Simulation summary

We ran PBE on the MnFe (110) surface [P4/mmm, no. 123] (3.4 Å thick film) (remark: doubtful) and found that its density of states within about 0.2 eV of the Fermi level is 2.082 states/eV per atom. When the CaF2-type CoSi2 (110) surface (7.5 Å thick film) is calculated with PBEsol, the density of states within about 0.2 eV of the Fermi level is 0.643 states/eV per atom. We ran LDA on a sheet of TiSnS2Se2 [P2/m] (2 layers) and found that its density of states within about 0.2 eV of the Fermi level is 0.192 states/eV per atom. We ran WC on the TiGeSi (001) surface [C2/c, no. 15] (8.6 Å thick film) and found that its density of states within about 0.2 eV of the Fermi level is 0.850 states/eV per atom. We ran PW91 on a (001) slab of TiMo (slab thickness ca. 10 Å, Miller indices {211} referred to the underlying cubic lattice) and found that its density of states within about 0.2 eV of the Fermi level is 1.346 states/eV per atom. When a (001) slab of ScAu2 (thickness ≈ 13 Å, Ag substituted for the outermost Au) is calculated with RPBE (remark: doubtful), the density of states within about 0.2 eV of the Fermi level is 0.569 states/eV per atom. We ran PBEsol on Co2Ni [P-3m1, no. 164] and found that its density of states within about 0.2 eV of the Fermi level is 0.939 states/eV per atom, its mean Fermi velocity is 3.350 10⁵ m/s, its spin polarisation near the Fermi level is -66.69 % and its largest spin moment on one atom is 1.602 μB. When the (0001) surface of Mo2As2O [R-3m] (6.3 Å film) is calculated with r²SCAN, the density of states within about 0.2 eV of the Fermi level is 0.963 states/eV per atom. We ran PBE on the (100) surface of VTaSe4 [Cmmm] (8.7 Å film) and found that its density of states within about 0.2 eV of the Fermi level is 0.485 states/eV per atom, its spin polarisation near the Fermi level is 69.33 % and its largest spin moment on one atom is 1.594 μB. We ran PBE on Ti2InN3 [P-3m1] and found that its density of states within about 0.2 eV of the Fermi level is 0.302 states/eV per atom. When the LuOs2Si2 (100) surface [I4/mmm, no. 139] (4.1 Å thick film) is calculated with PBE, the density of states within about 0.2 eV of the Fermi level is 0.969 states/eV per atom. We ran PBEsol on the (100) surface of Ti2SiGe [C2/m] (8.7 Å film) and found that its density of states within about 0.2 eV of the Fermi level is 0.734 states/eV per atom. When a (001) film of PdAu (about 12 Å thick ({111} on the underlying cubic axes), with Ag for the outermost Pd) is calculated with WC, the density of states within about 0.2 eV of the Fermi level is 0.390 states/eV per atom. We ran vdW-DF-cx on the HfWO4 (100) surface [I-4m2, no. 119] (4.0 Å thick film) and found that its density of states within about 0.2 eV of the Fermi level is 0.548 states/eV per atom. We ran PBEsol on the NiCuSe2S2 (110) surface [P2/m, no. 10] (5.8 Å thick film) and found that its density of states within about 0.2 eV of the Fermi level is 0.604 states/eV per atom. We ran WC on the ScVC2 (11-20) surface [R-3m, no. 166] (7.7 Å thick film) and found that its density of states within about 0.2 eV of the Fermi level is 0.412 states/eV per atom. When the CoNiSi4 (101) surface [P4/mmm, no. 123] (12.3 Å thick film) is calculated with PBEsol, the density of states within about 0.2 eV of the Fermi level is 0.257 states/eV per atom. When the CrRuCuIn (110) surface [P4mm, no. 99] (4.5 Å thick film) is calculated with PBEsol (remark: not the ground state; doubtful: the cells may differ in a second way, such as a distortion that only some of them made, so their differences needn't come from the stated change), the density of states within about 0.2 eV of the Fermi level is 0.865 states/eV per atom, the spin polarisation near the Fermi level is 25.55 % and the largest spin moment on one atom is 2.469 μB. When the CoNi3B2 (110) surface [Fmm2, no. 42] (3.6 Å thick film) is calculated with PBEsol, the density of states within about 0.2 eV of the Fermi level is 0.912 states/eV per atom, the spin polarisation near the Fermi level is -45.01 % and the largest spin moment on one atom is 1.120 μB. We ran PBEsol on the NbW (110) surface [Cmme, no. 67] (9.2 Å thick film) and found that its density of states within about 0.2 eV of the Fermi level is 0.954 states/eV per atom. We ran PBE on ScCo2Si2 [I4/mmm] and found that its density of states within about 0.2 eV of the Fermi level is 0.498 states/eV per atom. When the FeSi-type PtAl (110) surface (10.4 Å thick film) is calculated with PBE, the density of states within about 0.2 eV of the Fermi level is 0.366 states/eV per atom. We ran PBE on the PdAg3 (100) surface [I4/mmm, no. 139] (4.1 Å thick film) (remark: doubtful) and found that its density of states within about 0.2 eV of the Fermi level is 0.435 states/eV per atom. We ran PBEsol on the (001) surface of CdIn2 [C2/m] (22.8 Å film) and found that its density of states within about 0.2 eV of the Fermi level is 0.439 states/eV per atom.